Computed values

Compound	System	Theory	Remark	Result
a-Si₂Tm₂O₇/4H-SiC	-	dielectric-dependent PBE0	a learned potential made the glass; 4f levels left out	calculated insulator gap 7.297 eV
vertical PtTeS/WS₂ heterostructure of monolayers	-	r2SCAN+rVV10	-	binding energy 16.30 meV/Å²; spacing 3.362 Å; interface dipole 0.119 eV
B3 AlSb (110) on top of chalcopyrite CuInTe₂ (110)	-	r2SCAN+rVV10	-	valence offset (film less substrate) -0.23 eV
Fm-3m Mg2Sn(110) on I-43d Th3P4(110)	-	r2SCAN+rVV10 with HSE06 band edges	-	valence offset (film less substrate) 0.84 eV; conduction offset (film less substrate) 0.34 eV
monoclinic MnPS₃ (001) on top of cubic ZnTe (110)	-	r2SCAN+rVV10 with HSE06 band edges	-	valence offset (film less substrate) -1.44 eV; conduction offset (film less substrate) -0.49 eV
C₄₉-TiSi₂/Ga₂AsSb (001) interface	-	r2SCAN with HSE06 band edges	this method failed a lab check: a barrier's change between two contacts on one III–V crystal; this method failed a lab check: a barrier's change between two nitrides or other such compounds on Si or Ge	electron barrier 0.14 eV; hole barrier 0.27 eV
Ir(111) on GaN(10−10) (wurtzite structure)	-	r2SCAN+rVV10	this method failed its lab check	work of separation 2.32 J/m²; work of adhesion (at most twice the metal's surface energy) 2.32 J/m²; contact angle 102 degrees
monolayer ZrSe2 on WSi2(110)	-	r2SCAN+rVV10	-	unrelaxed work of separation 0.942 J/m²; spacing 2.665 Å; work function of the contact 4.294 eV; change of vacuum level on adding the sheet 0.757 eV
Ni₂In₃/ZnO (0001̄) interface	-	r2SCAN with HSE06 band edges	this method failed its lab check	electron barrier 0.46 eV; hole barrier 2.03 eV
vertical HfSe₂/GaSe heterostructure of monolayers	-	r2SCAN+rVV10 with HSE06 band edges	-	electron barrier from the lower sheet into the upper -1.372 eV
crystalline NiW on an a-Al₂O₃ substrate, with 7 O/nm² at the interface	-	r²SCAN	a learned potential made the glass; this method failed its lab check	effective work function 4.927 eV
P-4m2 AlInAs2(100) [zincblende (110)] on F-43m AlSb(100)	-	r2SCAN+rVV10 with HSE06 band edges	-	valence offset (film less substrate) -0.60 eV; conduction offset (film less substrate) -0.75 eV
TiSi/Si (111) interface, with Ba segregated at the interface	-	r²SCAN	-	interface energy 1.32 J/m²
ML BiOCl on a Ru (0001) electrode	-	r2SCAN+rVV10	-	unrelaxed work of separation 0.580 J/m²; spacing 2.508 Å; work function of the contact 5.161 eV; change of vacuum level on adding the sheet -0.755 eV
Ti (0001)/anatase-structured TiO₂ (101) interface	-	r2SCAN+rVV10	this method failed its lab check	work of separation 3.22 J/m²; work of adhesion (at most twice the metal's surface energy) 3.22 J/m²; contact angle 70 degrees
N substituting for As or P at the In₀.₅Ga₀.₅As/InP(001) interface	1.43 × 10¹⁴ atoms per square centimeter	HSE	-	energy relative to the main interface site (in place of P, in the interior of InP) 0.01 eV; energy relative to the main interface site (in place of P, in the fourth atomic layer of InP) 0.00 eV; energy relative to the main interface site (in place of P, in the second atomic layer of InP) 0.01 eV; energy relative to the main interface site (in place of As, in the interior of In0.5Ga0.5As) 0.09 eV
crystalline Mo3Zr on amorphous HfO2 with 7 O/nm² between them	-	r²SCAN	a learned potential made the glass; this method failed its lab check	effective work function 4.109 eV
P6/mmm YGa2(10-11) on P63/m Si3N4(10-10)	-	r2SCAN+rVV10	this method failed a lab check: work of separation	work of separation 2.45 J/m²
ferroelectric orthorhombic HfO₂ (110)/face-centered cubic Pd (111) interface	-	r2SCAN+rVV10	this method missed its lab check	static permittivity of the film along the normal 20.8
rhombohedral YOF (0001) on top of high-temperature hexagonal BaAl₂O₄ (0001)	-	r2SCAN+rVV10 with HSE06 band edges	-	valence offset (film less substrate) -0.36 eV; conduction offset (film less substrate) 0.66 eV
HgₓMg₁₋ₓTe (x = 0.6875)/CdTe, pseudomorphic on CdTe(001)	-	HSE06 + SOC	-	electron barrier from the first layer into the second 0.574 eV; hole barrier from the first layer into the second 0.168 eV; calculated first layer's gap 0.524 eV; calculated second layer's gap 1.266 eV
orthorhombic Hf₃AlN (001)/hexagonal ZnS (101̄0) [4H polytype] interface	-	r2SCAN+rVV10	this method failed a lab check: work of separation	work of separation 1.74 J/m²
Ge/Zn0.1875Mg0.8125S on Ge(110)	-	HSE06 + SOC	this method failed a lab check: barrier for electrons	electron barrier from the first layer into the second 0.400 eV
trigonal PtSe₂ (0001)/chalcopyrite AgGaTe₂ (101) interface	-	r2SCAN+rVV10	this method failed a lab check: work of separation	work of separation 0.25 J/m²